WC predicts that chalcopyrite MgSiAs2 (I-42d) has a strong optical absorption onset E<sub>onset</sub> at 10 μm⁻¹ of 2.162 eV, a reflectance at 589 nm of 40.34 %, an index of refraction n for 589 nm light of 4.458, an Im(ñ) at 589 nm of 0.317, an index of refraction n for 193 nm light of 1.295 and an Im(ñ) at 193 nm of 2.546.

SCAN gives Li<sub>5</sub>AgO<sub>4</sub> (C2/m) a strong optical absorption onset E<sub>onset</sub> at 10 μm⁻¹ of 2.358 eV, a reflectance at 589 nm of 21.10 %, an index of refraction n for 589 nm light of 2.698, an Im(ñ) at 589 nm of 0.055, an index of refraction n for 193 nm light of 1.444 and an Im(ñ) at 193 nm of 0.797.

rMS-RPBEl gives CuAu-ordered CuInS<sub>2</sub> (P-4m2) (+1.6% (001) biaxial strain) a strong optical absorption onset E<sub>onset</sub> at 10 μm⁻¹ of 1.622 eV, a reflectance at 589 nm of 23.77 %, an index of refraction n for 589 nm light of 2.680, an Im(ñ) at 589 nm of 0.720, an index of refraction n for 193 nm light of 1.827 and an Im(ñ) at 193 nm of 1.616. In the lab, unstrained CuInS2 (chalcopyrite, I-42d) shows a refractive index of 2.6.

LC-ωPBE predicts that KRhGeS<sub>4</sub> (Imma) has a strong optical absorption onset E<sub>onset</sub> at 10 μm⁻¹ of 5.994 eV, a reflectance at 589 nm of 16.29 %, an index of refraction n for 589 nm light of 2.353, an Im(ñ) at 589 nm of 0.000, an index of refraction n for 193 nm light of 3.308 and an Im(ñ) at 193 nm of 0.422.

CAM-B3LYP gives CaTiP2O8 (C2/m) (biaxial ε∥ = +3.6%, (100) plane) a strong optical absorption onset E<sub>onset</sub> at 10 μm⁻¹ of 7.631 eV, a reflectance at 589 nm of 5.838 %, an index of refraction n for 589 nm light of 1.637, an Im(ñ) at 589 nm of 0.000, an index of refraction n for 193 nm light of 1.839 and an Im(ñ) at 193 nm of 0.000.

r2SCAN+D4 gives SiS<sub>2</sub> (I4/mcm) a strong optical absorption onset E<sub>onset</sub> at 10 μm⁻¹ of 4.607 eV, a reflectance at 589 nm of 13.41 %, an index of refraction n for 589 nm light of 2.155, an Im(ñ) at 589 nm of 0.000, an index of refraction n for 193 nm light of 2.217 and an Im(ñ) at 193 nm of 1.494.

GW (G0W0@r2SCAN) gives Sr<sub>2</sub>ZrTiO<sub>6</sub> (P4/mmm) (lattice fixed to that of Ba<sub>2</sub>ZrTiO<sub>6</sub>) a strong optical absorption onset E<sub>onset</sub> at 10 μm⁻¹ of 4.642 eV, a reflectance at 589 nm of 12.77 %, an index of refraction n for 589 nm light of 2.112, an Im(ñ) at 589 nm of 0.000, an index of refraction n for 193 nm light of 2.029 and an Im(ñ) at 193 nm of 0.656.

HSE06+D3 gives Sb2STe2 (P2/m) (+1% uniaxial strain along [010]) a strong optical absorption onset E<sub>onset</sub> at 10 μm⁻¹ of 1.183 eV, a reflectance at 589 nm of 56.75 %, an index of refraction n for 589 nm light of 5.253, an Im(ñ) at 589 nm of 3.079, an index of refraction n for 193 nm light of 1.119 and an Im(ñ) at 193 nm of 1.774.

GGA-PBEsol predicts that Cs<sub>4</sub>Ge<sub>2</sub>Cl<sub>4</sub>IBr<sub>3</sub> (Amm2) (remark: doubtful: the k-mesh, or the interpolation on it, may be too coarse) has a strong optical absorption onset E<sub>onset</sub> at 10 μm⁻¹ of 1.776 eV, a reflectance at 589 nm of 14.55 %, an index of refraction n for 589 nm light of 1.912 and an Im(ñ) at 589 nm of 0.685.

GGA-PBEsol gives CsK<sub>2</sub>TlCl<sub>4</sub> (P2/m) (+0.5% (010) biaxial strain) a strong optical absorption onset E<sub>onset</sub> at 10 μm⁻¹ of 4.464 eV, a reflectance at 589 nm of 8.827 %, an index of refraction n for 589 nm light of 1.845, an Im(ñ) at 589 nm of 0.000, an index of refraction n for 193 nm light of 1.610 and an Im(ñ) at 193 nm of 0.716.

GW (G0W0@r2SCAN) gives LaMoN<sub>3</sub> (Ama2) a strong optical absorption onset E<sub>onset</sub> at 10 μm⁻¹ of 2.834 eV, a reflectance at 589 nm of 25.63 %, an index of refraction n for 589 nm light of 3.048, an Im(ñ) at 589 nm of 0.090, an index of refraction n for 193 nm light of 2.357 and an Im(ñ) at 193 nm of 1.734.

B3LYP predicts that Ta<sub>2</sub>O<sub>5</sub> (C2/m) has a strong optical absorption onset E<sub>onset</sub> at 10 μm⁻¹ of 5.553 eV, a reflectance at 589 nm of 9.175 %, an index of refraction n for 589 nm light of 1.869, an Im(ñ) at 589 nm of 0.000, an index of refraction n for 193 nm light of 2.284 and an Im(ñ) at 193 nm of 0.639. Experimentally, Ta2O5 (phase not stated) has a refractive index of 2.24 (single crystal, at 514.5 nm).